Computed values

| formula | symmetry | case | theory | remark | result |
|---|---|---|---|---|---|
| cubic InAl₃P₄ | P4̄3m, no. 215 | interstitial argon, ordered alloy, elemental reference states for all atomic chemical potentials | r2SCAN with HSE06 band edges | a lower state may be missing; not checked against measurements | E_form (EF at midgap) 5.12 eV; energetically most favorable charge state, Fermi level halfway between VBM and CBM 0.00 e |
| monoclinic BiSbTe₃ | P2/m, no. 10 | interstitial lithium, ordered alloy, elemental reference states for all atomic chemical potentials | hybrid DFT (HSE06) | an unsure finite-size correction; a lower state may be missing; not checked against measurements | E_form (EF at midgap) -1.26 eV; energetically most favorable charge state, Fermi level halfway between VBM and CBM 1 e; E_form at the VBM (q = +1) -1.58 eV |
| tetragonal MgZnSe₂ | P4̄m2, no. 115 | bismuth at the selenium position, ordered alloy, elemental reference states for all atomic chemical potentials | hybrid DFT (HSE06) | not checked against measurements | E_form (EF at midgap) 3.68 eV; energetically most favorable charge state, Fermi level halfway between VBM and CBM 0.00 e; E_form at the VBM (q = +3) 1.74 eV; E_form at the VBM (q = +1) 2.60 eV; E_form at the VBM (q = 0) 3.68 eV; E_form at the VBM (q = -1) 5.46 eV |
| cubic Ga₃AlP₄ | P4̄3m, no. 215 | interstitial lithium, ordered alloy, elemental reference states for all atomic chemical potentials | r2SCAN with HSE06 band edges | a lower state may be missing; not checked against measurements | E_form (EF at midgap) -0.29 eV; energetically most favorable charge state, Fermi level halfway between VBM and CBM 1 e |
| rhombohedral barium titanate | R3m, no. 160 | sulfur at the oxygen position, μi = μi(pure element) for every species | hybrid DFT (HSE06) | not checked against measurements | E_form (EF at midgap) 4.01 eV; energetically most favorable charge state, Fermi level halfway between VBM and CBM 0.00 e; E_form at the VBM (q = +4) -2.17 eV; E_form at the VBM (q = +2) 0.81 eV; E_form at the VBM (q = 0) 4.01 eV |
| cubic MgZn₃Se₄ | P4̄3m, no. 215 | interstitial iron, ordered alloy, elemental reference states for all atomic chemical potentials | rev-vdW-DF2 with HSE06 band edges | a lower state may be missing; not checked against measurements | E_form (EF at midgap) 2.36 eV; energetically most favorable charge state, Fermi level halfway between VBM and CBM 1 e |
| zinc-blende ZnSe | F4̄3m, no. 216 | cadmium at the zinc position, μi = μi(pure element) for every species | hybrid DFT (HSE06) | not checked against measurements | E_form (EF at midgap) 0.44 eV; energetically most favorable charge state, Fermi level halfway between VBM and CBM 0.00 e; E_form at the VBM (q = 0) 0.44 eV |
| tetragonal GaAlSb₂ | P4̄m2, no. 115 | indium at the gallium position, ordered alloy, elemental reference states for all atomic chemical potentials | r2SCAN+rVV10 with HSE06 band edges | not checked against measurements | E_form (EF at midgap) 0.07 eV; energetically most favorable charge state, Fermi level halfway between VBM and CBM 0.00 e |
| Ge4Se3S | P-1 | Mg on Ge's site, an ordered alloy, on the 2i site with 1 S + 2 Se neighbours at a mean 2.53 Å, with the pure elements as reservoirs | hybrid DFT (HSE06) | not checked against measurements | E_form (EF at midgap) -1.77 eV; energetically most favorable charge state, Fermi level halfway between VBM and CBM 0.00 e; E_form at the VBM (q = 0) -1.77 eV |
| rhombohedral LaAlO3 | R-3c | Ga on Al's site, with the pure elements as reservoirs | rev-vdW-DF2 with HSE06 band edges | not checked against measurements | E_form (EF at midgap) 3.44 eV; energetically most favorable charge state, Fermi level halfway between VBM and CBM 0.00 e |
| diamond-cubic germanium | - | substitutional cerium, μi = μi(pure element) for every species | r2SCAN with HSE06 band edges | an unsure finite-size correction; not converged with the cell's size; not checked against measurements | E_form (EF at midgap) 1.41 eV; energetically most favorable charge state, Fermi level halfway between VBM and CBM -1 e |
| rhombohedral bismuth telluride | R3̄m, no. 166 | interstitial zinc, μi = μi(pure element) for every species | r2SCAN+rVV10 with HSE06 band edges | a lower state may be missing; not checked against measurements | E_form (EF at midgap) 0.02 eV; energetically most favorable charge state, Fermi level halfway between VBM and CBM 2 e |